Crystal; Symmetry; Case; Theory; Remark; Result
CdSe; Fm-3m; (001) surface, 17.0 Å film; DFT (PBEsol); -; "⟨dNN⟩ 2.763 Å; film thickness t from the outermost nuclear positions 14.25 Å; shortest interatomic distance 2.715 Å"
HfTiSi2; P21/m; (010) surface, 3.7 Å film; DFT-LDA; -; "⟨dNN⟩ 2.508 Å; film thickness t from the outermost nuclear positions 2.109 Å; shortest interatomic distance 2.385 Å"
molybdenum niobium arsenide MoNbAs2; P-3m1; (10-10)-oriented surface, 5.8 Å thick; DFT (PBEsol); -; "⟨dNN⟩ 2.568 Å; film thickness t from the outermost nuclear positions 4.968 Å; shortest interatomic distance 2.530 Å"
alpha-Zr; P63/mmc; (0001) surface, 7.7 Å film; DFT (PBEsol); -; "⟨dNN⟩ 3.079 Å; film thickness t from the outermost nuclear positions 4.943 Å; shortest interatomic distance 3.079 Å"
bcc Fe; Im-3m; (110) surface, 7.9 Å film; DFT (PBEsol); -; "⟨dNN⟩ 2.397 Å; film thickness t from the outermost nuclear positions 5.884 Å; shortest interatomic distance 2.397 Å"
hcp Cd; -; (0001)-oriented surface, 13.2 Å thick; DFT (PBEsol); -; "⟨dNN⟩ 2.994 Å; film thickness t from the outermost nuclear positions 10.61 Å; shortest interatomic distance 2.994 Å"
PbSiGe2; P3m1; (11-20)-oriented surface, 6.3 Å thick; DFT (PBEsol); -; "⟨dNN⟩ 2.498 Å; film thickness t from the outermost nuclear positions 4.916 Å; shortest interatomic distance 2.381 Å"
intermetallic FePd; R-3m; (11-20)-oriented surface, 5.4 Å thick; DFT (PBE); -; "⟨dNN⟩ 2.518 Å; film thickness t from the outermost nuclear positions 4.105 Å; shortest interatomic distance 2.434 Å"
SrCdSbF; P4/nmm; (100) surface, 8.9 Å film; DFT (PBEsol); -; "⟨dNN⟩ 2.593 Å; film thickness t from the outermost nuclear positions 6.985 Å; shortest interatomic distance 2.332 Å"
intermetallic Ir2Ni; -; (0001)-cut slab, ~13 Å thick ({111} of the parent cubic lattice), outermost Ir replaced by Pd; DFT (PBE); -; "⟨dNN⟩ 2.591 Å; vertical height h between the lowest and highest atoms 10.57 Å; minimum distance d_min from a substitution site to any atom in the rest of the slab 2.630 Å"
Ga8Te3SeS4; -; freestanding sheet; r2SCAN meta-GGA; -; "⟨dNN⟩ 2.414 Å; vertical height h between the lowest and highest atoms 5.209 Å; a-axis lattice constant 7.644 Å; lattice constant b 13.13 Å; average distance between Se and its 3 nearest neighbours 2.478 Å; average distance between Te and its 3 nearest neighbours 2.634 Å"
2H-WTe2; P63/mmc; sheet, 1 layer; rVV10; -; "⟨dNN⟩ 2.766 Å; vertical height h between the lowest and highest atoms 3.663 Å; a-axis lattice constant 3.592 Å"
ZrSn3Se8; P-3m1; sheet, 1 layer; r2SCAN+D3(BJ); -; "⟨dNN⟩ 2.710 Å; vertical height h between the lowest and highest atoms 3.176 Å; a-axis lattice constant 7.644 Å"
zirconium tantalum carbide ZrTa4C5; C2/m; (1 0 0)-oriented surface, 13.7 Å thick; DFT (PBEsol); -; "⟨dNN⟩ 2.135 Å; film thickness t from the outermost nuclear positions 12.55 Å; shortest interatomic distance 2.002 Å"
Ti4CN3; R-3m; (11-20)-oriented surface, 4.5 Å thick; r2SCAN meta-GGA; -; "⟨dNN⟩ 2.059 Å; film thickness t from the outermost nuclear positions 3.148 Å; shortest interatomic distance 2.020 Å"
barium silver tin sulfide BaAg2SnS4; I222; (0 1 0)-oriented surface, 7.1 Å thick; r2SCAN meta-GGA; -; "⟨dNN⟩ 2.504 Å; film thickness t from the outermost nuclear positions 6.526 Å; shortest interatomic distance 2.396 Å"
Cd2P3Cl; C2/c; (0 0 1)-oriented surface, 3.8 Å thick; DFT (PBE); -; "⟨dNN⟩ 2.370 Å; film thickness t from the outermost nuclear positions 2.354 Å; shortest interatomic distance 2.189 Å"
PdNi2; P-3m1; (10-10) surface, 4.6 Å film; DFT (PBE); -; "⟨dNN⟩ 2.428 Å; film thickness t from the outermost nuclear positions 3.249 Å; shortest interatomic distance 2.366 Å"
Heusler TiFe2Sn; Fm-3m; (110) surface, 4.2 Å film; DFT (PBEsol); doubtful; "⟨dNN⟩ 2.320 Å; film thickness t from the outermost nuclear positions 2.830 Å; shortest interatomic distance 2.229 Å"
protactinium bromide PaBr4; I41/amd; (1 0 1)-oriented surface, 11.8 Å thick; DFT (PBEsol); -; "⟨dNN⟩ 2.780 Å; shortest interatomic distance 2.654 Å"
Cd3SSe2; P-3m1; (11-20) surface, 3.9 Å film; DFT (PBEsol); -; "⟨dNN⟩ 2.535 Å; film thickness t from the outermost nuclear positions 2.456 Å; shortest interatomic distance 2.482 Å"
L12 PdCu3; Pm-3m; (111) surface, 6.3 Å film; DFT (PBEsol); -; "⟨dNN⟩ 2.546 Å; film thickness t from the outermost nuclear positions 4.221 Å; shortest interatomic distance 2.530 Å"
TiSi; -; (010) film, about 13 Å thick, with Zr for the outermost Ti; DFT (PBE); -; "⟨dNN⟩ 2.642 Å; vertical height h between the lowest and highest atoms 11.13 Å; minimum distance d_min from a substitution site to any atom in the rest of the slab 2.657 Å"
potassium mercury oxide K2HgO2; I4/mmm; (1 1 0)-oriented surface, 8.3 Å thick; DFT (PBEsol); -; "⟨dNN⟩ 2.230 Å; film thickness t from the outermost nuclear positions 5.483 Å; shortest interatomic distance 1.981 Å"